Simulation summary

Task: estimate the r2SCAN+rVV10 result for intermetallic SrLaBi (I4/mmm) (remark: the magnetic order is undecided).
Answer: largest atom-resolved magnetic moment 0.37 Bohr magnetons, saturation magnetization 0.07 T, abs(P(E_F)) 26 % and energy gain of the FM state over the most stable alternative spin configuration 0.0 meV per magnetic atom

Measurements on Li (Im-3m) find a density of 0.53 g/cm³.
Q: What does rev-vdW-DF2 give for 9R lithium metal (R-3m)?
A: The mass per unit volume is 0.57 g/cc, the formation energy ΔE_cp relative to the most competing phases is -1 meV/atom and the DOS at the Fermi level is 0.51 per eV per atom.

Task: estimate the linear response in r2SCAN result for Nb3MoS8 (Pm).
Answer: λ_e-ph 1.49

Task: estimate the DFT-r2SCAN result for the (001) surface of Mg2HgZn2Se5 (magnesium mercury zinc selenide) (I-4m2) (remark: may be polar).
Answer: γ_surf 1.33 J/m2

Measurements on SnO2 (phase not stated) find a band gap of 3.6 eV (macroscopic bulk).
Q: What does DFT-HSE06 give for pyrite-type SnO2 (Pa-3)?
A: The theoretical band-gap energy is 2.65 eV.

Q: What does r2SCAN+rVV10 give for SrCuScTe3 (strontium copper scandium telluride) (Cmcm)?
A: The rigidity modulus is 22 GPa and the modulus of elasticity is 58 GPa.

Q: What does strained cells' levels (r2SCAN, without spin-orbit coupling) give for Bi4CdTe7 (P-3m1)?
A: The valence-band deformation potential is 5.1 eV.

Task: estimate the r2SCAN+rVV10 result for CaMgS2 (calcium magnesium sulfide) (R-3m).
Answer: largest principal value of the r2SCAN BTE lattice thermal conductivity tensor at 300 K 12.04 W/mK and gain in phonon thermal conductivity at 300 K on removing isotope scattering (r2SCAN with a dispersion correction) 4.3 %

Task: estimate the DFT-r2SCAN result for 1:2 ordered perovskite barium magnesium niobate.
Answer: magnetic moment per atom 0.00 Bohr magnetons per atom

Q: What does DFT-r2SCAN give for Be2(BO3)F (R-3c)?
A: The heat of formation is -3.01 eV/atom.

Q: What does DFT-r2SCAN give for intermetallic Zr6PdBi2 (P-62m)?
A: The volume per atom is 22.8 Å3/atom.

Q: What does DFT-HSE06 give for langasite-type BNGS?
A: The theoretical band-gap energy is 5.21 eV.

Q: What does G₀W₀@r2SCAN give for Hf2(CN2)N2 (P-3m1)?
A: The electron energy at the onset of rapid impact ionization from G0W0 is 7.3 eV, the theoretical G0W0 band gap used for the impact ionization rates is 3.75 eV and the G0W0 electron lifetime at 15 eV above the CBM is 0.75 fs.

Q: What does DFT-r2SCAN give for the (101) surface of chalcopyrite ZnSnAs2 (I-42d)?
A: The γ_surf is 0.66 J/m2.

Task: estimate the DFT-HSE06 result for TmOF (P21/c) (remark: 4f levels left out).
Answer: theoretical smallest direct gap 6.78 eV

Task: estimate the r2SCAN+rVV10 result for Pb3MoO6 (C2/c).
Answer: volume per atom 16.7 Å3/atom